Computed values

## LiSr3Al in Cmcm
r2SCAN+rVV10, from the optical spectrum results
plasma frequency ωp of the free electrons: 2.40 eV

## PaP2 in P4/nmm
r2SCAN+rVV10, from the optical spectrum results
plasma frequency ωp of the free electrons: 4.21 eV